Computed values

Calculations on U$_2$Rh$_2$In in P4/mbm, tetragonal with r2SCAN yield an electronic DOS in a window of about ±0.4 eV centered on the Fermi energy of 1.245 states/eV per atom, a spin polarization ratio near the Fermi energy of 48.44 % and a largest atomic spin magnetic moment of 2.008 μ_B. With r2SCAN, we obtain for TiV$_3$ in Fm$\bar{3}$m, cubic an electronic DOS in a window of about ±0.4 eV centered on the Fermi energy of 1.722 states/eV per atom. Calculations on neutral Al on the Sb site (8-fold site) in Nb$_2$AlSb$_3$ in P$\bar{4}$m2, tetragonal (24-atom cell) with r2SCAN yield an electronic DOS in a window of about ±0.4 eV centered on the Fermi energy of 0.333 states/eV per atom. With HISS, we obtain for Ca$_2$CuO$_3$ in Immm, orthorhombic an electronic DOS in a window of about ±0.4 eV centered on the Fermi energy of 0.095 states/eV per atom. Calculations on InB4N4P in R3m with LDA yield an electronic DOS in a window of about ±0.4 eV centered on the Fermi energy of 0.138 states/eV per atom. Calculations on a neutral vacant Ge site (4-fold site) in IrGe$_2$ in C2/m, monoclinic (36-atom cell) with HSE06 yield an electronic DOS in a window of about ±0.4 eV centered on the Fermi energy of 0.315 states/eV per atom. Calculations on Pd substituting for Ag in SrAgZn2In in C2 (1 in 5) with r2SCAN yield an electronic DOS in a window of about ±0.4 eV centered on the Fermi energy of 0.482 states/eV per atom. With HSE06, we obtain for Ti at the Zr position in Hf$_3$Zr$_3$VBi$_2$ in P31m, trigonal (1 in 9) (remark: doubtful: the cells may differ in a second way, such as a distortion that only some of them made, so their differences needn't come from the stated change) an electronic DOS in a window of about ±0.4 eV centered on the Fermi energy of 0.493 states/eV per atom. With r2SCAN, we obtain for YSi in P21/m an electronic DOS in a window of about ±0.4 eV centered on the Fermi energy of 0.491 states/eV per atom, a G$_H$ of 70.32 GPa, a Young's modulus (Voigt–Reuss–Hill average) of 168.6 GPa, a ν$_H$ of 0.199, an isotropic aggregate V$_P$ of 6.467 km/s and a transverse sound velocity v$_t$ of the polycrystalline aggregate of 3.966 km/s. With HLE17, we obtain for neutral Cu on the Pd site (site 1 of 2) in Pd$_6$CuGa in P4/mmm, tetragonal (32-atom cell) an electronic DOS in a window of about ±0.4 eV centered on the Fermi energy of 0.689 states/eV per atom. Calculations on neutral Sn on the Cr site in Cr$_4$SnSe$_8$ in F$\bar{4}$3m, cubic (26-atom cell) with r2SCAN yield an electronic DOS in a window of about ±0.4 eV centered on the Fermi energy of 0.149 states/eV per atom, a spin polarization ratio near the Fermi energy of -6.32 %, a net μ$_{spin}$ per cell of 20.2 μ_B and a largest atomic spin magnetic moment of 3.041 μ_B. With vdW-DF2, we obtain for In$_4$GaAlSb$_6$ in Pmm2, orthorhombic (remark: doubtful) an electronic DOS in a window of about ±0.4 eV centered on the Fermi energy of 0.469 states/eV per atom. With PBEsol, we obtain for Sc$_5$AsSe$_5$ in C2/m, monoclinic an electronic DOS in a window of about ±0.4 eV centered on the Fermi energy of 0.327 states/eV per atom, a G$_H$ of 50.22 GPa, a Young's modulus (Voigt–Reuss–Hill average) of 123.3 GPa, a ν$_H$ of 0.227, an isotropic aggregate V$_P$ of 5.348 km/s and a transverse sound velocity v$_t$ of the polycrystalline aggregate of 3.177 km/s. Calculations on a neutral Mo antisite on the Fe site (Mo_Fe) in iron(II) molybdate in #216 (calculated in a cell of 24 atoms) with mBEEF yield an electronic DOS in a window of about ±0.4 eV centered on the Fermi energy of 0.315 states/eV per atom, a spin polarization ratio near the Fermi energy of -93.09 %, a net μ$_{spin}$ per cell of 12 μ_B and a largest atomic spin magnetic moment of 3.624 μ_B. With HSEsol, we obtain for Al substituting for Ga in SrMgPd2Ga in I-4m2 (1 in 5) an electronic DOS in a window of about ±0.4 eV centered on the Fermi energy of 0.385 states/eV per atom. Calculations on neutral Zn on the Ir site (next to 4 Ir, 6 Ti and 2 Zn) in Ti$_5$Ir$_6$Zn in C2/m, monoclinic (24-atom cell) with r2SCAN+D3(BJ) yield an electronic DOS in a window of about ±0.4 eV centered on the Fermi energy of 0.629 states/eV per atom.